First-principles data

tetragonal IrLaRhSb2 (100) [P4/nmm, tetragonal], 6.8 Å thick layer; r2SCAN+SOC; work function 4.0 eV
kesterite Cu2Se4SnZn [I-4, tetragonal], zirconium substitutional on tin, on 1 of 5 sublattice sites; DFT-HSE06 (remark: doubtful: it includes the strain energy of another functional's geometry); substitution energy -2.2 eV
trigonal O6SrTa2 (10-11) [P-31m, trigonal], 10.4 Å thick layer; r2SCAN+rVV10; ionization potential 7.4 eV
Ca2Pd3, (110)-oriented film, roughly 9 angstroms thick; optPBE-vdW; density of states within about 0.2 eV of the Fermi level 0.450 states/eV per atom
rhombohedral GaIn6N7 [R-3, rhombohedral], yttrium substitutional on indium, on 1 of 12 sublattice sites; WC (remark: doubtful: it includes the strain energy of another functional's geometry); substitution energy -4.5 eV
LaFeAl11 [P-1], neutral La interstitial, 26-atom cell; DFT-r2SCAN; largest shift of a host atom 1.923 Å
orthorhombic S2SeSr8Te5 [Immm, orthorhombic]; rMS-RPBEl (remark: doubtful: it includes the strain energy of another functional's geometry); formation energy -1.9 eV per atom
Cu2Al5 [I4/mmm], (101) surface, 8.3 Å film; DFT-HSE06; calculated band gap 0.0 eV
rhombohedral Ni3Se2 (0001), 4.7 Å thick layer; DFT-PBEsol; work function 5.2 eV
orthorhombic CV3 [Pnma, orthorhombic]; DFT-PBEsol; density of states within about 0.4 eV of the Fermi level 0.804 states/eV per atom
ordered GaTe0.5S0.5, zinc substitutional on gallium (next to 1 Ga, 1 S and 2 Te) in a sheet, on 1 of 16 sublattice sites; GAM (remark: doubtful); electron affinity 5.1 eV
tetragonal CuPd4 [I4/mmm, tetragonal], nickel substitutional on copper, on 1 of 5 sublattice sites; DFT-HSE06 (remark: doubtful: the cells may be in different spin or electronic states, so their differences needn't come from the stated change); substitution energy -0.8 eV
Hf5Si3 [P63/mcm], Fe substituting for Si, 16.7% Fe; DFT (LDA); density of states within about 0.4 eV of the Fermi level 0.765 states/eV per atom; spin polarisation near the Fermi level -0.39 %; net spin moment of the cell 0.524 μB; largest spin moment on one atom 0.501 μB
Cd3Se2Te [I-4m2], neutral O interstitial, 30-atom cell; DFT-HSE06; largest shift of a host atom 0.506 Å
monoclinic Hf10PtSb5 [C2, monoclinic]; HISS; density of states within about 0.4 eV of the Fermi level 0.441 states/eV per atom
tetragonal As3PSb4Sc8 [I4/mmm, tetragonal]; r2SCAN+SOC; formation energy -1.3 eV per atom
tetragonal Ni4Zn (110) [I4/m, tetragonal], 11.7 Å thick layer; DFT-PBEsol; work function 4.6 eV
trigonal Co2Rh7 (0001) [P-31m, trigonal], 12.8 Å thick layer; optB86b-vdW (remark: not the ground state); calculated band gap 0.0 eV
Pd8CuGe2 [Immm], (001) surface, 5.7 Å film; DFT-r2SCAN; mean distance to the nearest neighbour 2.550 Å; distance between the film's outermost nuclei 3.952 Å; shortest distance between two atoms 2.475 Å
monoclinic Cd4MgS8Zn3 [Cm, monoclinic], neutral vacant sulfur site (site 5 of 8), 32 atoms per supercell, pure elements as reference; PET-OMat-S+D3(BJ) (machine-learned potential); formation energy 3.2 eV
hexagonal ordered Cs2.5K0.5Bi [P-6m2, hexagonal]; DFT-PBEsol; density of states within about 0.4 eV of the Fermi level 0.517 states/eV per atom
orthorhombic CdHg2S2Se [Cmc2_1, orthorhombic]; DFT-r2SCAN (remark: doubtful: the gap is so narrow that the bands may be inverted); mean electron effective mass 0.04 electron masses
Mg2BiN [R-3m]; DFT-HSE06; density of states within about 0.2 eV of the Fermi level 0.088 states/eV per atom
orthorhombic CrIr2Rh [Ama2, orthorhombic]; PET-OMat-S (machine-learned potential); lowest optical phonon at the zone centre (negative if imaginary) 89.74 cm⁻¹